DFT (PBE) run on B2 ZnPd finished: D(E) averaged from about 0.2 eV below to about 0.2 eV above EF = 0.434 states/eV per atom, mean Fermi speed = 6.557 10⁵ m/s
DFT-LDA run on BaAlGe (P-6m2) finished: D(E) averaged from about 0.2 eV below to about 0.2 eV above EF = 0.577 states/eV per atom, mean Fermi speed = 4.223 10⁵ m/s
DFT (PBEsol) run on Sc3NSe3 (P-62m), uniaxially strained by -1.5% along [11-20] finished: D(E) averaged from about 0.2 eV below to about 0.2 eV above EF = 0.071 states/eV per atom, elastic strain energy = 1.646 meV atom⁻¹, uniaxial normal stress (compression negative) = -1.719 GPa
DFT-LDA run on CSi2 (Imma) finished: D(E) averaged from about 0.2 eV below to about 0.2 eV above EF = 0.280 states/eV per atom
r2SCAN meta-GGA run on Re3B (Cmcm), at 10 GPa finished: D(E) averaged from about 0.2 eV below to about 0.2 eV above EF = 0.520 states/eV per atom
DFT (PBE) run on Hf3CN2 (P-3m1), +0.8% isotropic strain within the (0001) plane finished: D(E) averaged from about 0.2 eV below to about 0.2 eV above EF = 0.274 states/eV per atom, elastic strain energy = 2.374 meV atom⁻¹, half-trace of the in-plane stress tensor (compression negative) = 4.142 GPa
rSCAN run on TiC (Fm-3m), on the lattice of VC finished: D(E) averaged from about 0.2 eV below to about 0.2 eV above EF = 0.121 states/eV per atom
MS2 run on In2CuSn (Fm-3m) (remark: doubtful) finished: D(E) averaged from about 0.2 eV below to about 0.2 eV above EF = 0.539 states/eV per atom, mean Fermi speed = 8.268 10⁵ m/s
DFT (PBEsol) run on Ta2WCN2 (P3m1) finished: D(E) averaged from about 0.2 eV below to about 0.2 eV above EF = 0.113 states/eV per atom, intraband plasma frequency ωp (isotropic average) = 1.585 eV, intraband plasma frequency ωp (E ∥ ab) = 1.774 eV, unscreened plasma frequency along c = 1.116 eV, (ρλ)_avg over directions = 64.82 10⁻¹⁶ Ω m², ρλ perpendicular to the c-axis = 53.11 10⁻¹⁶ Ω m²
SCAN run on Mn (Fm-3m) finished: D(E) averaged from about 0.2 eV below to about 0.2 eV above EF = 1.260 states/eV per atom, mean Fermi speed = 4.352 10⁵ m/s
PW91 run on Mn6InSb (P-6m2), spins antiparallel between neighbouring (0001) planes finished: D(E) averaged from about 0.2 eV below to about 0.2 eV above EF = 0.676 states/eV per atom, DOS spin polarization near EF = -23.25 %, maximum local spin moment = 2.034 μ_B
PBE+D3(BJ) run on Zr2S3Se (P3m1), on the lattice of Mo2S3Se finished: D(E) averaged from about 0.2 eV below to about 0.2 eV above EF = 0.542 states/eV per atom